Calculated properties

Mg2Zn6S7Se [P3m1]; r2SCAN meta-GGA; lattice constant a 3.881 Å; unit-cell edge length c 25.42 Å
FePtPd2 [P4/mmm], neutral palladium-on-iron antisite, 32 atoms per supercell, pure elements as reference; PET-OMat-S (machine-learned potential); defect formation enthalpy ΔH_f 0.4 eV
FeCo2Al8 [Immm]; TM (remark: not the ground state; doubtful: it includes the strain energy of another functional's geometry); formation energy from the elements -0.3 eV atom⁻¹
ErSeO3Cl [Pnma], (010) surface, 3.5 Å film; TASK; maximum site-projected spin moment 2.853 Bohr magnetons
CdO(1 1 1) surface [Pm-3n], 3.6-Å-thick slab; DFT-LDA (remark: doubtful: it includes the strain energy of another functional's geometry); γ_surf 0.6 J m-2 [measured: CdO (Fm-3m): mean surface energy 0.5 J/m² (rough surface enthalpy from heat of dissolution of powder, heat of solution calorimetry)]
Zr8Ni3Au [C222], platinum on the nickel site (site 1 of 3), on 1 of 9 sublattice sites; r2SCAN meta-GGA; energy of substitution -1.7 eV
Y6AlSb2(10-10) surface [P-62m], 7.1-Å-thick slab; GGA-PBEsol; work function φ 3.2 eV
CsRb3Pd2H4 [Amm2]; r2SCAN meta-GGA; transverse sound velocity v_t of the polycrystalline aggregate 1.329 km/s; θ_D^el 151.9 K
In7P2As4Sb [R3m], neutral antimony-on-arsenic antisite (site 3 of 4), 42-atom supercell; GGA-PBEsol (remark: doubtful: it relaxed to a cell whose proportions differ from the given one's by over 8%); computed HOMO-LUMO energy gap ΔE_HL 0.000 eV
Nb5Au2 [I4/mmm], neutral gold-on-niobium antisite (next to 14 Nb), Au-rich environment, 35 atoms per supercell; GGA-PBEsol; defect formation enthalpy ΔH_f 0.1 eV
WMoPt4 [P4/mmm]; PET-OMAD-S (machine-learned potential); bulk modulus B 271 GPa
W4PtCuAl10 [I4/mmm]; TPSS; mean density of states in a window of roughly ±0.4 eV centred on E_F 0.352 states/eV per atom